Calculated properties

Compound, Symmetry, Functional, Result
Ta-Ru-Al compound Ta4Ru5Al, "P4/mmm, no. 123", r2SCAN, DOS at EF 0.61 per eV per atom
barium niobium sulfide (Ba6Nb5S17), "P1, no. 1", r2SCAN+rVV10, stiffness coefficient c11 64.1 GPa; stiffness coefficient c12 40.9 GPa; stiffness coefficient c13 36.0 GPa; stiffness coefficient c22 60.3 GPa; stiffness coefficient c23 34.1 GPa; stiffness coefficient c33 62.4 GPa
Zr3Ru5B2, P4/mbm, r2SCAN, formation enthalpy -0.68 eV atom⁻¹
vanadium chromium manganese boride (V2CrMn5B2), "P4/mbm, no. 127", r2SCAN, minimum manganese–boron bond distance d_min 2.11 angstrom; minimum vanadium–boron bond distance d_min 2.43 angstrom; minimum chromium–manganese bond distance d_min 2.45 angstrom